Ta3W2Mo (space group P2/m) | N12 | DOS within ~0.2 eV of EF: 0.723 states/eV per atom
AgZr2Al (space group P4/mmm) | r²SCAN | DOS within ~0.2 eV of EF: 0.802 states/eV per atom | mean magnitude of the group velocity on the Fermi surface: 3.622 10⁵ m/s | polycrystalline shear modulus in the Voigt-Reuss-Hill approximation: 44.39 GPa | aggregate Young's modulus Y (VRH): 117.3 GPa | elastic stiffness c11: 136.6 GPa | elastic stiffness c12: 93.51 GPa